Calculated properties

Within r2SCAN with spin–orbit coupling, AgGaSeS (I2₁2₁2₁) (remark: The undoped crystal's own electrons and holes change the coefficient by 10 μV/K or more up to 10¹⁸ per cm³ at 900 K, and the second set's often at heavier doping and lower temperature too. Those values hang on the gap, and on giving electrons and holes the same relaxation time. r2SCAN usually makes a gap too narrow. HSE06 gives these bands a gap of 1.83 eV) is found to have a undoped conductivity over relaxation time (a, 900 K) of 0.0041 ×10¹⁸ per Ω m s, a undoped conductivity over relaxation time (b, 900 K) of 0.0039 ×10¹⁸ per Ω m s and a undoped conductivity over relaxation time (c, 900 K) of 0.0041 ×10¹⁸ per Ω m s. Within r2SCAN with spin–orbit coupling, electrons in Ag2CdI4 (I-42m) is found to have a Seebeck coefficient at 900 K (doping 1e+18 per cm³) of -474 μV/K, a Seebeck coefficient at 900 K (doping 1e+19 per cm³) of -280 μV/K and a Seebeck coefficient at 900 K (doping 1e+20 per cm³) of -116 μV/K. Within r²SCAN, Gd₃Y₁₃O₂₄ (C2) is found to have an isochoric specific heat at 298 K of 0.403 J/(g K). AlTaO₄ (Pbcn) was studied in r²SCAN, where its percent change of axes for 1 percent of volume (a) equals 0.33, its percent change of axes for 1 percent of volume (b) equals 0.34 and its percent change of axes for 1 percent of volume (c) equals 0.33. AgPdCrO4 (Imma) (at 600 K) was studied in r2SCAN+U, where its frequency below which heat is carried in 100 nm grains (50%) equals 162 cm-1 and its frequency below which heat is carried in 100 nm grains (90%) equals 341 cm-1. Within r²SCAN, behoite (Be(OH)₂) is found to have a static permittivity of 4.6. Ba₂SiTe₂S₂ (P2₁/m) was studied in r2SCAN+rVV10, where its energy above hull equals 0.0 meV/atom, its cohesive energy equals 4.55 eV/atom, its density equals 4.70 g/cm³ and its formation energy with spin-orbit coupling equals -1.630 eV/atom. Within r2SCAN with spin–orbit coupling, holes in Ca₃AsP (P2₁/c) (remark: The undoped crystal's own electrons and holes change the coefficient by 10 μV/K or more up to 10¹⁸ per cm³ at 900 K, and the second set's often at heavier doping and lower temperature too. Those values hang on the gap, and on giving electrons and holes the same relaxation time. r2SCAN usually makes a gap too narrow. HSE06 gives these bands a gap of 1.48 eV) is found to have a Seebeck coefficient at 900 K (doping 1e+18 per cm³) of 711 μV/K, a Seebeck coefficient at 900 K (doping 1e+19 per cm³) of 530 μV/K, a Seebeck coefficient at 900 K (doping 1e+20 per cm³) of 334 μV/K and a Seebeck coefficient at 900 K (doping 1e+21 per cm³) of 157 μV/K. Within r²SCAN, NaMg2(SeO3)2(OH) (Pnma) is found to have an electron Frohlich coupling of 4.09, an electron polaron binding of 286 meV and a mean longitudinal polar phonon of 66 meV. Within r²SCAN, Al₂CS (P4̄m2) (300 K) is found to have a median free path (heat carriers) of 130 nm, a median speed (heat carriers) of 4.6 km/s and a median lifetime (heat carriers) of 27 ps. Within r²SCAN, Na₅CuO₂S (P4/mmm) is found to have a static permittivity of 8.0. Within r²SCAN, YbMoO4Cl (P-1) is found to have a net moment of 0.14 μB/atom. Within r2SCAN+rVV10, BiInS₂ (R3̄m) is found to have a states at Fermi level with spin-orbit coupling of 0.15 per eV per atom. LiAlSi (F4̄3m) was studied in r2SCAN with spin–orbit coupling (remark: The undoped crystal's own electrons and holes change the coefficient by 10 μV/K or more up to 10¹⁹ per cm³ at 600 K and up to 10²⁰ at 900 K, and the second set's often at heavier doping and lower temperature too. Those values hang on the gap, and on giving electrons and holes the same relaxation time. r2SCAN usually makes a gap too narrow. HSE06 gives these bands a gap of 0.47 eV), where its undoped Seebeck coefficient with scattering by density of states (300 K) equals -160 μV/K, its undoped Seebeck coefficient with scattering by density of states (600 K) equals -95 μV/K and its undoped Seebeck coefficient with scattering by density of states (900 K) equals -61 μV/K. Within r2SCAN+U, Gd₅V₂O₁₂ (C2) (300 K) is found to have a median free path (heat carriers) of 65 nm, a median speed (heat carriers) of 2.9 km/s and a median lifetime (heat carriers) of 20 ps. Ba2SrRuO6 (I4/m) was studied in r²SCAN, where its net moment equals 0.20 μB/atom. Within r²SCAN, YMgIn (P6̄2m) is found to have a rms displacement along one axis at 298 K (Y) of 0.092 Å, a rms displacement along one axis at 298 K (Mg) of 0.102 Å and a rms displacement along one axis at 298 K (In) of 0.091 Å. Within r2SCAN with spin–orbit coupling, holes in BaSi(PO₄)₂ (C2/m) is found to have a Seebeck coefficient at 900 K (doping 1e+18 per cm³) of 783 μV/K, a Seebeck coefficient at 900 K (doping 1e+19 per cm³) of 585 μV/K, a Seebeck coefficient at 900 K (doping 1e+20 per cm³) of 386 μV/K and a Seebeck coefficient at 900 K (doping 1e+21 per cm³) of 188 μV/K. K₂AuP (Cmcm) was studied in r2SCAN with spin–orbit coupling (remark: The undoped crystal's own electrons and holes change the coefficient by 10 μV/K or more up to 10¹⁹ per cm³ at 900 K, and the second set's often at heavier doping and lower temperature too. Those values hang on the gap, and on giving electrons and holes the same relaxation time. r2SCAN usually makes a gap too narrow. HSE06 gives these bands a gap of 1.41 eV), where its undoped conductivity over relaxation time (600 K) equals 0.00042 ×10¹⁸ per Ω m s and its undoped conductivity over relaxation time (900 K) equals 0.022 ×10¹⁸ per Ω m s. Within r²SCAN, NaHoS₂ (R3̄m) is found to have a vibrational free energy (50 K) of 33 meV/atom, a vibrational free energy (100 K) of 30 meV/atom, a vibrational free energy (200 K) of 12 meV/atom, a vibrational free energy (298 K) of -16 meV/atom, a vibrational free energy (600 K) of -144 meV/atom and a vibrational free energy (1000 K) of -374 meV/atom. Within r²SCAN, MgZnSi₂P₄ (I4̄) (300 K) is found to have a frequency below which heat is carried in 100 nm grains (50%) of 85 cm-1 and a frequency below which heat is carried in 100 nm grains (90%) of 214 cm-1. Ca₂CuCoN₂ (Pmmm) (600 K) was studied in r²SCAN, where its lattice thermal conductivity (a) equals 14 W/(m K), its lattice thermal conductivity (b) equals 8.9 W/(m K) and its lattice thermal conductivity (c) equals 2.9 W/(m K). Within r²SCAN, InB₅O₈(OH)₂ (C2) is found to have a nearest neighbours (H–O) of 1.06 Å, a nearest neighbours (B–O) of 1.44 Å and a nearest neighbours (In–O) of 2.15 Å. Cu2In2Te3S (C2) was studied in r2SCAN with spin–orbit coupling (remark: The undoped crystal's own electrons and holes change the coefficient by 10 μV/K or more up to 10¹⁸ per cm³ at 600 K and up to 10¹⁹ at 900 K, and the second set's often at heavier doping and lower temperature too. Those values, of which some even have their sign reversed, hang on the gap, and on giving electrons and holes the same relaxation time. r2SCAN usually makes a gap too narrow. HSE06 gives these bands a gap of 0.85 eV), where its undoped Seebeck coefficient (best conducting, 300 K) equals -398 μV/K, its undoped Seebeck coefficient (best conducting, 600 K) equals -212 μV/K, its undoped Seebeck coefficient (best conducting, 900 K) equals -160 μV/K, its undoped Seebeck coefficient (second, 300 K) equals -450 μV/K, its undoped Seebeck coefficient (second, 600 K) equals -222 μV/K and its undoped Seebeck coefficient (second, 900 K) equals -160 μV/K.